Computed values

Q: What does Stillinger-Weber (force field) give for CdHgZn2S4 (P-42m)?
A: The bulk modulus is 76 GPa.

Task: estimate the GGA-PBEsol result for Ba2AgAs (R-3m).
Answer: formation energy -0.63 eV/atom